Simulation summary

Bi2 Hf1 O2 S4 Sr1 (No. 1) by DFT (PBEsol) (remark: doubtful: two programs disagree under PBEsol) => energy of mixing from SrBi2HfO6 and SrBi2HfS6 in the R3 structure -6.735 meV/atom